First-principles data

## 2H-LiTaS2 (P63/mmc)
HSE06 results
calculated minimum vertical gap between the valence and conduction bands: 2.13 eV
calculated fundamental gap including spin–orbit effects: 1.12 eV
calculated spin-orbit-corrected direct band-gap energy: 2.03 eV

## K5AgO2Se (#123)
HSE06 results
calculated minimum vertical gap between the valence and conduction bands: 2.91 eV
calculated fundamental gap including spin–orbit effects: 2.79 eV

## stannous tungstate (SnWO4) (#13)
HSE06 results
calculated minimum vertical gap between the valence and conduction bands: 3.16 eV
calculated fundamental gap including spin–orbit effects: 3.00 eV
calculated spin-orbit-corrected direct band-gap energy: 3.10 eV
experiment: SnWO4 (β (cubic), P213): band gap 2.7 eV (direct, approximate); SnWO4 (β, cubic, P213): band gap 2.6 eV

## RbAuS (#63)
HSE06 results
calculated minimum vertical gap between the valence and conduction bands: 3.15 eV
calculated fundamental gap including spin–orbit effects: 2.73 eV
calculated spin-orbit-corrected direct band-gap energy: 3.00 eV

## Li3Fe2HP4O14 (#2)
HSE06 results
calculated minimum vertical gap between the valence and conduction bands: 4.38 eV

## InAsSe (#62)
HSE06 results
calculated minimum vertical gap between the valence and conduction bands: 1.27 eV
calculated fundamental gap including spin–orbit effects: 1.24 eV

## C15H20Cl2NRh (#11)
r2SCAN+rVV10 results
calculated minimum vertical gap between the valence and conduction bands: 2.62 eV

## YInTe2 (#12)
r2SCAN+rVV10 results
calculated minimum vertical gap between the valence and conduction bands: 0.80 eV
calculated fundamental gap including spin–orbit effects: 0.69 eV